DFT results

When ordered Ga$_{0.5}$Al$_{0.5}$As (space group P3m1, no. 156) (carriers: electrons, level: amset-hse06, length: 16, thickness: 5, oxide: 1, gates: 2, supply: 0.7, off: -8) is calculated with HSE06, the subthreshold swing of the n-type transistor is 66 mV per decade, the drain-induced barrier lowering of the n-type transistor is 40 mV/V, the mobility of electrons along the channel is 2730 cm²/(V s) and the rate at which polar phonons scatter the channel's electrons is 6.1 per ps.